Calculated properties

At the PBEsol on rescaled r2SCAN geometries level, a free-standing 1.49 nm thick (001) film of TiSi2 [Fddd] (with a the shortest axis and c the longest, 7 atomic layers, 300 K, current along [1-10]) (remark: not checked against measurements) shows a ballistic conductance per width (Fermi level shifted by -0.2 eV) of 8.71 G₀/nm, a ballistic conductance per width (Fermi level shifted by -0.1 eV) of 7.28 G₀/nm, a ballistic conductance per width (Fermi level shifted by +0.1 eV) of 7.45 G₀/nm and a ballistic conductance per width (Fermi level shifted by +0.2 eV) of 9.90 G₀/nm.
At the ωB97M-V//ωB97X-D3(BJ) level, the gas-phase dissociative ionization e⁻ + NiCl2(NCMe) → NiCl2 + MeCN⁺ + 2 e⁻ (NCMe: acetonitrile) (remark: not checked against measurements) shows a thermochemical threshold energy at 0 K of 12.77 eV.
According to r2SCAN-D4//ωB97X-D3(BJ), the gas-phase dissociative electron attachment e⁻ + Te(SiMe3)F → Te(SiMe3)⁻ + F (remark: not checked against measurements) has a thermochemical threshold energy at 0 K of 1.25 eV.
At the r2SCAN meta-GGA level, an In atom (neighbours O at 2.08, 2.10, 2.14, 2.22, 2.37 and 2.48 Å; nearest metal Zn at 3.13 Å; 4.07 Å from the defect) at an O vacancy (charge +1; the missing O was bonded to 2 In, 1 Ga and 1 Zn; nearest metals Ga at 1.6 Å, Zn at 2.0 Å, In at 2.1 Å, In at 2.5 Å and Zn at 3.3 Å) in a-InGaZnO₄ (cooling rate 3 K/ps) (remark: not checked against measurements; a learned potential made the glass; this method's Ga and In couplings were 30 to 70% too small in two measured radicals; the isotropic part lacks core polarization; this form is never the stable one in HSE06) shows an isotropic ¹¹⁵In hyperfine coupling of -43.6 MHz, a principal ¹¹⁵In hyperfine value (smallest in size) of -43.1 MHz, a principal ¹¹⁵In hyperfine value (middle in size) of -43.4 MHz and a principal ¹¹⁵In hyperfine value (largest in size) of -44.2 MHz.
At the LAK on r2SCAN geometries level, an O vacancy (charge +1; the missing O was bonded to 1 In, 1 Ga and 2 Zn; nearest metals Ga at 1.6 Å, Zn at 1.8 Å, In at 2.6 Å, Zn at 2.8 Å and Ga at 3.4 Å) in amorphous In-Ga-Zn-O (In:Ga:Zn = 1:3:2) (remark: not checked against measurements; a learned potential made the glass; this form is never the stable one in HSE06) shows a standard deviation of the whole ESR pattern from In, Ga and H hyperfine splittings of 86.1 mT, a standard deviation of the whole ESR pattern from In, Ga and H hyperfine splittings (without the nucleus that adds most) of 5.2 mT and a participation ratio of the spin (as a share of a cell of about 170 atoms) of 0.037.
According to B2GP-PLYP-D3(BJ)//ωB97X-D3(BJ), the gas-phase dissociation GaMe2(GeH3) → GaMe2 + GeH3 (remark: not checked against measurements) has a bond dissociation energy at 0 K of 2.94 eV.
At the r2SCAN meta-GGA level, the V(S)–V(S) pair in 2H-tungsten(IV) sulfide [#194] (2H, expt. lattice, 0 charge state) (remark: the vacancy's electrons may be shared out unevenly) shows a Bader charge of W (mean over 3 atoms 1.6 Å from the defect's centre) of 0.96 e, a Bader charge of S (mean over 12 atoms 3.4 Å from the defect's centre) of -0.68 e and a Bader charge of S (one atom 4.9 Å from the defect's centre) of -0.68 e.
At the r2SCAN+rVV10 level, Pca2₁ ZrO₂ (film constrained in plane to the (001) net of the polar phase, biaxially strained by -2%, in its own energetically favored orientation) shows a mean Bader charge of Zr of 2.69 e and a mean Bader charge of O of -1.34 e.
At the r2SCAN+rVV10 level, one Fe atom on free-standing monolayer h-BN with a four-atom hole (one N and its three neighbours) (where it lands) shows a Bader charge of Fe of 1.33 e, a Hirshfeld moment of Fe of 2.81 μB, a net spin moment of 4 μB, a shortest Fe-N distance of 1.75 Å and a shortest Fe-B distance of 2.30 Å.
According to HSE06 hybrid DFT, Oᵢ in α-aluminum(III) oxide (net magnetization 0 μB (q = 0), 1 μB (q = -1)) (remark: one charge is never the lowest (negative U); such values missed their lab check) has a relaxation energy (charge 0, from the geometry of charge -1) of 3.11 eV, a Huang Rhys factor (charge 0, from the geometry of charge -1) of 48, an effective phonon energy (charge 0, along the 0/-1 configuration coordinate) of 62 meV, an effective phonon energy (charge -1, along the 0/-1 configuration coordinate) of 65 meV and an emission width at 0 K (hole capture at charge -1) of 0.85 eV.
According to transition-state theory on ωB97M-V//r2SCAN+rVV10, the reaction Hf(NEtMe)4 → HfC12H32N4(H)* (in which the surface's O-H bond parts, with what it took from the surface in brackets; Hf(NEtMe)4 = tetrakis(ethylmethylamido)hafnium) at a full inhibitor layer of (dimethylamino)trimethylsilane (bound by SiMe3(NMe2) + H* → SiC3H9* + C2H7N; 2.5 per nm²), less one molecule per cell, on a-HfO₂ (6.7 OH/nm²) (1.19 nm² supercell, gas pressure 10 Pa) (remark: not checked against measurements; crowded by its periodic images; one patch of a glass that a learned potential made; with estimated vibrations) has a log10 of the rate constant of the reaction from the adsorbed state in s⁻¹ (250 °C) of 1.3.
According to rev-vdW-DF2//PBE0-D3(BJ), the gas-phase reaction Al(N(CH3)2)3 → AlH(N(CH3)2)2 + CH3NCH2 (remark: the same calculation in ωB97M-V missed its lab check on main-group barriers) has an activation enthalpy at 298 K (one step) of 157.6 kJ/mol.
At the DFT-LDA level, wurtzite-type AlN with lutetium substituted on 16.7% of the cation sites ((0001) film, in-plane biaxial strain 0%, a single quasi-random Al₄₀Lu₈N₄₈ configuration) (remark: not checked against measurements) shows a longitudinal sound speed along c at open circuit of 8.02 km/s.
At the optB88-vdW//rev-vdW-DF2 level, the reaction Ru(CH3)Cp(CO)2(g) + 5 NH3(g) → Ru(s) + 5 HCN(g) + 2 CO(g) + 7 H2(g) + CH4(g) (remark: this method missed its lab check, putting depositions too far uphill) shows an electronic reaction energy of 10.44 eV, a reaction free energy with each gas at 1 bar (200 °C) of 2.80 eV, a reaction free energy with each gas at 1 bar (300 °C) of 1.59 eV and a reaction free energy with each gas at 1 bar (400 °C) of 0.36 eV.
At the r2SCAN-D4//ωB97X-D3(BJ) level, the gas-phase ion-pair formation e⁻ + GePhCl3 → GeCl3⁻ + Ph⁺ + e⁻ (remark: not checked against measurements) shows a thermochemical threshold energy at 0 K of 7.93 eV.
According to DFT (PBEsol), diffusion of the Al self-interstitial along the Σ5 (210)[001] symmetric tilt grain boundary in L12 Al3Sc (remark: not checked against measurements) has a segregation energy from the same defect in bulk Al3Sc (negative if bound) of -2.93 eV.
At the DD-r2SCAN level, Ir(Si) in α-quartz silicon(IV) oxide (total magnetization (μB): 0 for q = +1, 1 for q = 0, metastable minimum for q = 0) (remark: a lower electronic state was found; such values missed their lab check) shows a vertical emission energy if radiative (electron capture at charge +1) of 5.11 eV, a vertical photoionization energy (electron release from charge 0) of 8.18 eV, a vertical emission energy if radiative (hole capture at charge 0) of 2.40 eV and a vertical photoionization energy (hole release from charge +1) of 5.47 eV.
At the CCSD(T)//ωB97X-D3(BJ) level, the gas-phase ion-pair formation e⁻ + YCl3(AsH3) → YCl3⁻ + AsH3⁺ + e⁻ (remark: not checked against measurements) shows a thermochemical threshold energy at 0 K of 8.87 eV.
According to r2SCAN-D4//ωB97X-D3(BJ), the gas-phase dissociative electron attachment e⁻ + PMe2(NCO) → PMe2⁻ + NCO (remark: not checked against measurements) has a thermochemical threshold energy at 0 K of 3.24 eV.
At the r2SCAN meta-GGA level, a Zn atom (bonded to 4 O; 3.47 Å from the defect) at interstitial H (charge -1; as a hydroxyl; nearest metals Zn at 2.4 Å, Zn at 2.6 Å, Zn at 2.7 Å, Zn at 2.7 Å and Zn at 2.9 Å) in amorphous In-Zn oxide (In:Zn = 1:1) (remark: not checked against measurements; a learned potential made the glass; it may ionize in a larger cell; metals trap two of the electrons, and in HSE06 such forms are almost never as stable as charge +1; includes a lasting rearrangement of the glass; without the cell's charged background, about 0.2 eV higher per unit of positive charge; with the core hole its sign may differ) shows an initial-state Zn 1s binding-energy shift (relative to its element's mean in the defect-free film) of 0.00 eV and an initial-state Zn 1s binding-energy shift (relative to the same atom without the defect) of -0.17 eV.
At the rev-vdW-DF2 level, CH₃O* → HCHO* + H* on Rh(211) (remark: this method missed its lab check) shows an activation barrier from the adsorbed reactant of 0.63 eV.
At the optB88-vdW//rev-vdW-DF2 level, the conversion of adsorbed Ti(NH₃)I₄ to adsorbed Ti(NH₂)(HI)I₃ on the N/Ti-terminated TiN(100) surface (remark: the same calculation in rev-vdW-DF2 missed its lab check; further bonds break past the saddle; the top lies below the separated reactants or products) shows an activation barrier from the adsorbed reactant of 1.39 eV.
At the PBEsol ΔSCF on r2SCAN+rVV10 geometries level, an F atom (in F5W; bonded to W; F-W 1.91 Å; one of 3 alike) of reacted WF6 (split into F5W (on Si) and F (on Si)) on pristine NiSi(010) in the Pnma setting with b as the smallest lattice parameter (surface concentration Γ = 0.89 nm⁻²) (remark: its lab check passed, but had no case like this; the thin slab distorts; the surface is metastable, as it has a lower form; other products may be lower) shows a core-level F 1s binding energy (from the Fermi level, calibrated to one measured line) of 684.41 eV.
At the PBE0-D3(BJ)//ωB97X-D3(BJ) level, the fragmentation of an isolated Co₂(CO)₈ molecule into Co(CO)₄⁻ and Co(CO)₄ upon electron attachment (remark: not checked against measurements) shows a thermochemical threshold energy at 0 K of -1.69 eV.
According to TASK, an O vacancy near the interface of SiO2 on Si0.75Ge0.25(001) strained to Si (2.7 Å into the amorphous SiO2 from interface 1, at a site bonded to 2 Si) (remark: one site in one model; shallow levels aren't counted) has a stable charge across the gap of Si0.75Ge0.25 of 0.00 e.
According to ωB97X-D3(BJ), gaseous GeMe2F⁺ (singlet, cation of: fluorodimethylgermanium) has a Ge-C distance (center to ligand) of 1.899 Å, a Ge-F distance of 1.695 Å, a C-Ge-C angle of 137 degrees and a C-Ge-F angle of 111 degrees.
At the r2SCAN meta-GGA level, the P(Se)–V(Se) pair in 2H-tungsten(IV) selenide (2H, expt. lattice, -1 charge state) (remark: such values missed their lab check, which had only other elements) shows an initial-state W 4f binding-energy shift from the perfect crystal (one atom 1.9 Å from the defect's centre) of -0.56 eV, an initial-state Se 3d binding-energy shift from the perfect crystal (mean over 2 atoms 2.7 Å from the defect's centre) of -0.40 eV, an initial-state W 4f binding-energy shift from the perfect crystal (one atom 2.9 Å from the defect's centre) of -0.35 eV, an initial-state W 4f binding-energy shift from the perfect crystal (one atom 3.0 Å from the defect's centre) of -0.57 eV, an initial-state W 4f binding-energy shift from the perfect crystal (one atom 3.6 Å from the defect's centre) of -0.33 eV and an initial-state Se 3d binding-energy shift from the perfect crystal (one atom 3.7 Å from the defect's centre) of -0.33 eV.
At the r2SCAN+rVV10 level, Br-adsorbed Ge(100) (θ = 9.4 Br/nm², clean starting surface: p(2×2), buckled dimers) (surface area of 1.28 nm² per cell) (remark: a rebuilt layer, which a real surface needn't reach; from a provisional projection) shows a mean Br-Ge ICOHP (added Br bonded to 1 Ge) of -5.69 eV and a mean Br-Ge bond order ICOBI (added Br bonded to 1 Ge) of 0.90.
According to optB88-vdW//r2SCAN+rVV10, the reaction N-H* + benzaldehyde → N-(benzaldehyde·H)* on amorphous Si₃N₄ with 4.3 NH₂ and 4.3 NH per 100 Å² of surface (A = 1.16 nm² per cell) (remark: r2SCAN+rVV10 missed its lab check on barriers; its edge-sharing tetrahedra may be unusually reactive; one patch of a glass that a learned potential made; the slab has a lower form) has an activation barrier (from the adsorbed state) of 1.10 eV and a transition-state energy (relative to the separated reactants) of 0.21 eV.
According to PBEsol ΔSCF on r2SCAN geometries, Bᵢ in 4H-carborundum (4H polytype, charge +1, atom: Si with 4 C at 1.84 to 1.94 Å and 1 B at 2.21 Å, 2.2 Å from the defect) (remark: such values missed their lab check; the frozen core may make Si's shifts 10 to 20% too large) has a core-level Si 2p binding-energy shift (relative to the same site in the perfect crystal) of 0.99 eV and a core-level Si 2p binding-energy shift (relative to the mean over Si's sites in the perfect crystal) of 0.97 eV.
According to optB88-vdW//rev-vdW-DF2, the reaction Ir(Me-amd)(CO)2* + O* → Ir(CO)2* + CH3NC(CH3)(O)NCH3* on Ir(111) (Me-amd: N,N'-dimethylacetamidinate) (remark: the same calculation in rev-vdW-DF2 missed its lab check; only an estimate, as no saddle converged; further bonds break past the saddle) has an activation barrier from the separately adsorbed reactants of 1.42 eV.
At the DFT (PBEsol) level, a (001) superlattice of perovskite SrTiO3 and SrHfO3 (1 and 1 cation planes in turn, stress-free, space group Pc) (remark: not checked against measurements; its symmetry isn't settled) shows a lowest zone-center optical phonon (40-atom cell, no LO-TO splitting) of 24 cm-1 and a highest zone-center optical phonon (40-atom cell, no LO-TO splitting) of 831 cm-1.